First-principles data

RbHgBr3 (space group C2/m), (001) surface, 5.1 Å film / HSE06 / IP: 7.45 eV
CuNi5Ag6Al4 (space group Fmm2) / PBEsol / volume: 13.7 Å³ per atom
Au8Ag3 (space group C2/m), (100) surface, 8.8 Å film / HISS / work function: 4.79 eV
Cr4CuTe8 (space group F-43m) / SevenNet-l3i5 (machine-learned potential) / ν_VRH: 0.371 / polycrystalline P-wave velocity: 2.839 km/s / polycrystalline shear wave velocity: 1.286 km/s / Debye temperature Θ_D from the average sound velocity: 146.0 K
Ca3Au9Sn2 (0 0 1) surface (space group C2/m), 13.4 Å thin film / r2SCAN / mean nearest-neighbour distance: 2.825 angstrom / height difference between the highest and lowest nuclei in the film: 11.88 angstrom / shortest nearest-neighbor distance: 2.649 angstrom
Fe8Al (space group I4/mmm), Pt substituting for Fe (next to 1 Al and 13 Fe), 1 in 24 / PBEsol / DOS within ~0.4 eV of E_F: 0.938 states/eV per atom / spin polarization P close to the Fermi level: 13.48 % / total magnetic moment per cell: 47.76 μB / largest atomic spin magnetic moment: 2.249 μB
Hf6InAl (space group P4/mmm) / r2SCAN / a-axis lattice constant: 4.368 angstrom / c-axis lattice parameter: 8.728 angstrom
nickel monosilicide (space group Pmmn), C_Si center, on 1 of 16 sublattice sites / r2SCAN (remark: doubtful: a label or description may not fit the structure that was computed) / a-axis lattice constant: 3.236 angstrom / length of lattice vector b: 2.924 angstrom